r2SCAN + spin-orbit coupling run on Hg3S2F2 in I2_13, CB electrons finished: S at carrier concentration 1e+18 cm⁻³ and T = 900 K = -506 μV K⁻¹, S at carrier concentration 1e+19 cm⁻³ and T = 900 K = -310 μV K⁻¹, S at carrier concentration 1e+20 cm⁻³ and T = 900 K = -135 μV K⁻¹
r2SCAN + spin-orbit coupling run on C12H12CdN12 in P-1, hole carriers (remark: The holes are so heavy that they may hop rather than move in bands, which the calculation assumes) finished: S at carrier concentration 1e+18 cm⁻³ and T = 900 K = 836 μV K⁻¹, S at carrier concentration 1e+19 cm⁻³ and T = 900 K = 638 μV K⁻¹, S at carrier concentration 1e+20 cm⁻³ and T = 900 K = 440 μV K⁻¹, S at carrier concentration 1e+21 cm⁻³ and T = 900 K = 242 μV K⁻¹
HSE06 + spin-orbit coupling run on PbS in Cmcm, holes finished: S at carrier concentration 1e+18 cm⁻³ and T = 900 K = 635 μV K⁻¹, S at carrier concentration 1e+19 cm⁻³ and T = 900 K = 439 μV K⁻¹, S at carrier concentration 1e+20 cm⁻³ and T = 900 K = 254 μV K⁻¹, S at carrier concentration 1e+21 cm⁻³ and T = 900 K = 116 μV K⁻¹
r2SCAN + spin-orbit coupling run on diplatinum silicide in P-62m, CB electrons (remark: The undoped crystal's own electrons and holes change the coefficient by 10 μV/K or more up to 10²¹ per cm³ at 300 K, up to 10²¹ at 600 K and up to 10²¹ at 900 K, and the second set's often at heavier doping and lower temperature too. Those values, of which some even have their sign reversed, hang on the overlap, and on giving electrons and holes the same relaxation time. HSE06 gives these bands no gap) finished: S at carrier concentration 1e+18 cm⁻³ and T = 900 K = 19 μV K⁻¹, S at carrier concentration 1e+19 cm⁻³ and T = 900 K = 19 μV K⁻¹, S at carrier concentration 1e+20 cm⁻³ and T = 900 K = 19 μV K⁻¹, S at carrier concentration 1e+21 cm⁻³ and T = 900 K = 18 μV K⁻¹
HSE06 + spin-orbit coupling run on WLuO4Cl in P-1, CB electrons finished: S at carrier concentration 1e+18 cm⁻³ and T = 900 K = -723 μV K⁻¹, S at carrier concentration 1e+19 cm⁻³ and T = 900 K = -525 μV K⁻¹, S at carrier concentration 1e+20 cm⁻³ and T = 900 K = -330 μV K⁻¹, S at carrier concentration 1e+21 cm⁻³ and T = 900 K = -152 μV K⁻¹
HSE06 + spin-orbit coupling run on SnInAgS4 in Imma, CB electrons finished: S at carrier concentration 1e+18 cm⁻³ and T = 900 K = -444 μV K⁻¹, S at carrier concentration 1e+19 cm⁻³ and T = 900 K = -255 μV K⁻¹, S at carrier concentration 1e+20 cm⁻³ and T = 900 K = -126 μV K⁻¹
r2SCAN + spin-orbit coupling run on holmium(III) hydroxide in P6_3/m, CB electrons finished: S at carrier concentration 1e+18 cm⁻³ and T = 900 K = -567 μV K⁻¹, S at carrier concentration 1e+19 cm⁻³ and T = 900 K = -370 μV K⁻¹, S at carrier concentration 1e+20 cm⁻³ and T = 900 K = -184 μV K⁻¹, S at carrier concentration 1e+21 cm⁻³ and T = 900 K = -54 μV K⁻¹
HSE06 + spin-orbit coupling run on CuSbS3 in R-3, hole carriers finished: S at carrier concentration 1e+18 cm⁻³ and T = 900 K = 347 μV K⁻¹, S at carrier concentration 1e+19 cm⁻³ and T = 900 K = 545 μV K⁻¹, S at carrier concentration 1e+20 cm⁻³ and T = 900 K = 355 μV K⁻¹, S at carrier concentration 1e+21 cm⁻³ and T = 900 K = 160 μV K⁻¹